Simulation summary

When the etch step (*O)3Si(OH) + HCl(g) + H2O(g) → (*O)3SiCl + H2O(g) + H2O(g) (HCl replacing OH, with H2O as the proton's relay) on amorphous SiO2 surface bearing 4.1 OH per square nanometre (starting geometry around one Si atom: Si-O bonds of 1.59, 1.61, 1.64 and 1.65 Å, in a cell of 1.45 nm²) is calculated with transition-state theory on HSE06-D3(BJ)//r²SCAN+rVV10 (remark: r2SCAN+rVV10 missed its lab check on barriers; a higher saddle may lie on the way; one patch of a glass that a learned potential made; one site of one small amorphous model; the products lie above the transition state; the saddle covers only a later part of the step; the surface is metastable, as it has a lower form), the log10 of the rate constant of crossing the barrier in s⁻¹ (from the adsorbed state, 25 °C) is -9.3, the log10 of the rate constant of crossing the barrier in s⁻¹ (from the adsorbed state, 250 °C) is -0.1 and the log10 of the rate constant of crossing the barrier in s⁻¹ (from the adsorbed state, 600 °C) is 4.7. When the etch step *NH2 + *NH → *N + NH3(g) (NH3 forming from NH2 and a neighbouring NH; once the site has reacted with 3 HBr) on bare β-Si3N4(0001) (1.50 nm² cell) is calculated with transition-state theory on rev-vdW-DF2//r²SCAN+rVV10 (remark: not checked against measurements; the initial surface may have a lower form; the products lie above the transition state; the surface is metastable, as it has a lower form), the log10 of the rate constant of crossing the barrier in s⁻¹ (25 °C) is -3.8, the log10 of the rate constant of crossing the barrier in s⁻¹ (250 °C) is 3.5 and the log10 of the rate constant of crossing the barrier in s⁻¹ (600 °C) is 7.4. When the etch step (*Ge)2(*GeH)Ge(OH) + HBr(g) → (*Ge)2GeBr(OH) + *GeH2 (HBr breaking the Ge-Ge dimer bond) on slab of Ge(100)-(2×1) with one OH and one H bonded to every dimer, OH lining one side of the row and H the other (Ge centre, initial d(Ge–O) = 1.80 Å, d(Ge–Ge) = 2.44, 2.45, 2.51 Å, breaking the bond initially 2.51 Å long, 1.28 nm² cell) is calculated with transition-state theory on HSE06-D3(BJ)//r²SCAN+rVV10 with a ωB97M-V cluster correction (remark: r2SCAN+rVV10 missed its lab check on barriers; a higher saddle may lie on the way; a proton is already shared or passed in the adsorbed state), the log10 of the rate constant of crossing the barrier in s⁻¹ (from the adsorbed state, 25 °C) is -16.1, the log10 of the rate constant of crossing the barrier in s⁻¹ (from the adsorbed state, 250 °C) is -3.4 and the log10 of the rate constant of crossing the barrier in s⁻¹ (from the adsorbed state, 600 °C) is 3.4.